DFT results

| Formula | Symmetry | Case | Theory | Remark | Result |
|---|---|---|---|---|---|
| monoclinic HfO2 | P21/c | Al on Hf's site next to Sr on Hf's site, charge -3, atom: Sr with 7 O at 2.29 to 2.56 Å, part of the defect | HSE06 ΔSCF on r2SCAN geometries | such values missed their lab check, which had only other elements | Sr 3d BE shift referenced to the strontium-on-hafnium defect with charge -2 0.16 eV |
| pristine Mo(110) slab | - | band of the C-H stretch of CH3 bonded to Al and Mo (the lower in wavenumber of 2 such; one mode per cell) at the reacting site after the step AlMe3 → AlMe2* + Me*, 1.1 nm² cell | PBEsol | such values missed their lab check in r2SCAN+rVV10; the product may have lower forms | harmonic frequency 2541 cm⁻¹ |
| Ge dangling bond (backed by two Si and one Ge) with added OH near the interface of SiO2 on relaxed Si0.75Ge0.25(001) | - | 0.9 Å into the Si0.75Ge0.25 from interface 1 | HSE06 | one site in one model; shallow levels aren't counted; a lower structure may be missing | sole stable charge state within the Si₀.₇₅Ge₀.₂₅ band gap 0.00 e |
| amorphous ZrO₂ film on amorphous SiO₂ | - | Si atom (bonded to 3 O at 1.54 to 1.56 Å; 2.2 Å from the defect's centre; 3.6 Å into the amorphous SiO2 from the interface) at an O vacancy (charge +2; 3.1 Å into the amorphous SiO2 from the interface) in a stack | PBEsol ΔSCF on HSE06 geometries | atoms' shifts narrowly missed their lab check; one small model of the interface; a final state kept from drawing electrons into an empty level; the frozen core made Si's shifts 12% too large in test molecules | silicon 2p binding energy minus its average over the interior of the amorphous SiO₂ lacking the defect 1.94 eV; initial-state contribution to the Si 2p core-level shift relative to the mean line position inside defect-free amorphous SiO₂ 2.12 eV; Si 2p final-state shift, referenced to the mean peak position in the interior of the pristine amorphous SiO₂ -0.18 eV |
| bulk SiGe (F-43m) in which 3.12% of the silicon sites are occupied by oxygen (impurity density 7.3×10²⁰ cm⁻³) | - | ordered alloy, periodic array of neutral dopants, at the undoped r2SCAN lattice, site symmetry 3m, no spin-orbit coupling | r2SCAN | not checked against measurements; another form is close in energy, and other methods may prefer it | E(lowest split CBM level, doped) − E_CBM(undoped) -0.240 eV; fraction of conduction-band-edge spectral weight in the lowest of the split levels 8 %; doping-induced shift of the second-lowest level of the split conduction band edge 0.103 eV; fraction of conduction-band-edge spectral weight in the second lowest of the split levels 80 % |
| freestanding ZrO₂ membrane with (100) faces and 6 cation layers, derived from the polar oIII polymorph (Pca2_1) | - | polar axis c, 1×2 cell, bare, doped with 1 Be for Zr and 1 O vacancy per 51 Å² cell, dopants in the second cation layer | r2SCAN+rVV10 | not checked against measurements | E_sol per Be (wurtzite BeO → monoclinic ZrO₂) 1.646 eV per Be; vacuum-level offset of the doped film minus that of the undoped film (dopant-side face relative to the opposite face) 0.24 eV |
| diamond cubic Si | - | pair made of a substitutional zinc dopant and a substitutional germanium dopant (Zn_Si–Ge_Si), net spin 2 μB at charge 0 and 1 μB at charge -1 | HSE06 | the spin is unsure; from an extrapolated curve; such values missed their lab check | ΔE_rel at q = 0, initial geometry q = -1 0.11 eV; Huang–Rhys factor in charge state 0, starting from the geometry of charge state -1 5.0 |
| nitrided SiO₂ on the 4H-SiC{0001} faces | - | C atom (bonded to 2 H at 1.09 Å and 2 Si at 1.94 to 1.96 Å; bonded to the added H; 1.3 Å into the amorphous SiO2 from the interface at the Si face (0001) of 4H-SiC) at interstitial H (charge +1; 1.5 Å into the amorphous SiO2 from the interface at the Si face (0001) of 4H-SiC) in a stack | HSE06 | one small model of the interface; includes a wider rearrangement of the stack; atoms move off their sites | ground-state IAO charge of C -0.90 e |
| the reaction Ru(dmbd)(CO)3* → Ru(CH3C(CH2)C(CH2)CH2)(CO)3* + H* on Ru(10-15) precovered with 5.9 CO per nm² | - | 1.69 nm² cell, dmbd: 2,3-dimethylbutadiene | RPBE//rev-vdW-DF2 | - | Ea from the adsorbed reactant 0.45 eV |
| CH on Se's site in free-standing monolayer 1T-HfSe2 | - | - | rev-vdW-DF2 | depends on the cell's size; such values missed their lab check | trap level Et − Ev (0/+) -0.77 eV; donor ionization energy (0/+) 1.34 eV; ε(+1/0) vs. vacuum -6.46 eV |
| amorphous oxide of In and Ga in the atomic ratio 1:5 | - | O atom (neighbours Ga at 1.88 Å (which has 5 O), Ga at 1.89 Å (5 O), Ga at 1.98 Å (4 O); 2.93 Å from the defect) at an O vacancy (charge 0; the missing O was bonded to 3 Ga; nearest metals Ga at 1.4 Å, Ga at 1.7 Å, Ga at 2.8 Å, Ga at 3.1 Å and Ga at 3.3 Å) | r2SCAN | such values missed their lab check; a learned potential made the glass; includes a lasting rearrangement of the glass | nuclear quadrupole coupling constant C_Q of ¹⁷O 4.04 MHz; η (EFG) 0.37 |
| glassy HfSiO₄ | - | reaction Si-O + NH3 → Si-NH2 + H-O of one molecule with one Si-O bond, at one 1.59 Å bond picked as typical, with the attacked Si bonded to 4 O, and the leaving O to 1 Si and 1 Hf at an angle of 157° to the bond, with the molecule beside it, before it reacts | r2SCAN+rVV10 | a learned potential made the glass; other bonds change too | Bader charge on the attacked Si atom 3.24 e; Bader charge q(O) of the leaving atom -1.49 e; q_Bader(N of the molecule) -1.31 e; Bader effective charge of the H atom that undergoes transfer 0.45 e |
| glassy InGaZnO₄ | - | reaction In-O + HF → In-F + H-O of one molecule with one In-O bond, at one 2.15 Å bond picked as typical, with the attacked In bonded to 5 O, and the leaving O to 1 Ga, 1 Zn and 2 In at angles of 105°, 106° and 120° to the bond, in the product | r2SCAN+rVV10 | a learned potential made the glass; other bonds change too; the molecule falls apart with no barrier; the attacked bond doesn't fully break | distance of the departing oxygen atom from the attacked indium atom 2.32 Å; In–F_mol distance at the attacked In 2.24 Å; F–H distance (F from the molecule, H the transferred atom) 1.87 Å; distance between the leaving O and the transferred H 0.98 Å |
| alpha-quartz SiO₂ | - | pair made of a tin-on-silicon substitution and a germanium-on-silicon substitution (Sn_Si–Ge_Si), net spin 0 μB at charge 0 and 1 μB at charge -1 | DD-r2SCAN | the same atoms are lower as another defect; such values missed their lab check | ΔE_rel at q = 0, initial geometry q = -1 2.30 eV; ΔE_rel at q = -1, initial geometry q = 0 1.83 eV |
| wurtzite AlN | P6₃mc | pair made of a boron-on-aluminum substitution and a boron-on-aluminum substitution (B_Al–B_Al), charge -1, spin 1/2, about C1 symmetry, nucleus: B with 4 N at 1.52 to 1.72 Å, part of the defect, 3.79 Å from the atom with the most spin | PBEsol on HSE06 geometries | this charge is never the stable one | a_iso(¹¹B) -0.28 MHz; dipolar hyperfine coupling T of ¹¹B (A∥ = a_iso + 2T) 0.24 MHz; e²qQ/h for ¹¹B -1.29 MHz; spin-up minus spin-down electron count in the atom's Voronoi cell 0.001 electrons |
| CuAu-ordered AlGaAs₂ | - | cobalt interstitial (Coᵢ), an ordered alloy | DD-RSH-CAM | - | nearest-neighbour Co–As distance, charge state +2 2.49 Å; nearest-neighbour Co–Ga distance, charge state +1 2.57 Å |
| polar o-Hf₀.₂₅Zr₀.₇₅O₂ with 3.12% of the cations replaced by Ba and 1.56% of the O sites left vacant as compensation | - | stress-free, one quasi-random Zr24Hf7BaO63 cell, single domain, axis 1 the long one and 3 along the polarization as counted from fluorite | r2SCAN+rVV10 | not checked against measurements | elastic stiffness C44 87 GPa; elastic stiffness C55 85 GPa; elastic stiffness C66 116 GPa |
| amorphous GeO2 | - | reaction Ge-O + HBr → Ge-Br + H-O of one molecule with one Ge-O bond, at one 1.74 Å bond picked as typical, with the attacked Ge bonded to 4 O, and the leaving O to 2 Ge at an angle of 127° to the bond, with the molecule beside it, before it reacts | r2SCAN+rVV10 | a learned potential made the glass | distance of the departing oxygen atom from the attacked germanium atom 1.74 Å; Ge–Br_mol distance at the attacked Ge 4.80 Å; Br–H distance (Br from the molecule, H the transferred atom) 1.43 Å; distance between the leaving O and the transferred H 5.16 Å |
| unsupported (110) slab of rutile SnO₂ (space group P42/mnm) containing 4 cation layers | - | 2×1 cell, with 1 × (O replaced by 2 Cl) on each face per 43 Å² cell | r2SCAN+rVV10 | not checked against measurements | bulk-referenced out-of-plane strain between cation planes 1 and 2 (labeled from the surface, two-face average) 0.5 %; bulk-referenced out-of-plane strain between cation planes 2 and 3 (labeled from the surface, two-face average) 0.1 % |
| α-Al2O3 | R-3c | F on O's site next to Hf on Al's site, charge -2, atom: Al with 1 F at 1.82 Å and 5 O at 1.96 to 2.10 Å, 1.8 Å from the defect | r2SCAN ΔSCF | such values missed their lab check, which had only other elements | ΔEB(Al 2p) relative to the perfect crystal -1.91 eV; Al 2p initial-state CLS vs. defect-free bulk -1.18 eV; screening contribution to the Al 2p binding-energy shift with respect to the pristine crystal -0.73 eV |
| SiMe3(NMe2) adsorbed on fluorinated anatase TiO2(001), with 4.7 terminal F per nm² | - | coverage 0.78 per nm², intact | r2SCAN+rVV10 | not checked against measurements; the real surface's reconstruction is left out | adsorption energy (negative if bound) -1.35 eV |
| Ir(111)/w-Al₀.₈₆Sc₀.₁₄N(0001)/Ir(111) capacitor in short circuit | - | 8 cation planes thick, ordered alloy with zigzag chains of the rarer cation, fcc Ir strained to fit the film, abrupt single-domain model | PBEsol on r2SCAN+rVV10 geometries | the same calculation in HSE06 missed its lab check | electron injection barrier at the electrode from which the polarization points away 1.89 eV; electron Schottky barrier height with polarization pointing toward the interface 2.19 eV; p-type SBH (polarization away from the interface) 1.52 eV; hole injection barrier at the electrode to which the polarization points 1.22 eV |
| hexagonal GaN | - | rhodium interstitial (Rhᵢ), charge 0, spin 1/2, about C1 symmetry, nucleus: Ga with 4 N at 1.89 to 2.12 Å and 1 Rh at 2.30 Å, 2.3 Å from the atom with the most spin | HSE06 | - | ⁶⁹Ga quadrupolar coupling constant CQ 41.6 MHz; quadrupole asymmetry parameter 0.62; spin-up minus spin-down electron count in the atom's Voronoi cell -0.001 electrons; net s-electron spin within the atom's projector augmented-wave sphere -0.004 electrons; net p-electron spin within the atom's projector augmented-wave sphere -0.004 electrons; atomic d spin population ρd (PAW sphere) 0.005 electrons |
| ZrHfO₄ | Pc | yttrium-on-hafnium substitution (Y_Hf), polar orthorhombic phase, Hf and Zr in alternate (001) planes, charge +1, spin 1, about C1 symmetry, nucleus: Zr with 7 O at 2.06 to 2.24 Å, 4.21 Å from the atom with the most spin | PBEsol on HSE06 geometries | a lower, rearranged state exists; the defect's images may have set the spin's place; the isotropic part lacks core polarization | ⁹¹Zr dipolar hyperfine term T (A∥ = a_iso + 2T) -0.16 MHz |